Calculated properties

Q: What does DFT-PBEsol give for KRbF4 [Cmmm] (remark: doubtful: the cell and its end members may not have kept one structure)?
A: The mixing enthalpy with respect to I4/mmm RbF₂ and I4/mmm KF₂ is 6.758 meV atom⁻¹.